Simulation summary

- Ru adatom (single) on Ru(0001), top layer Ru_3Al in composition: GGA-PBEsol (remark: functionals disagree on its spin; the added element's arrangement is assumed) d(ad–Ru), shortest, most stable site 2.35 Å, elevation above the unadsorbed surface's outermost atom at the energetically lowest site 1.50 Å, Bader charge q in the most favorable site -0.09 e, adatom local spin magnetic moment, magnitude, by Hirshfeld analysis at the energetically most favourable site 0.00 Bohr magnetons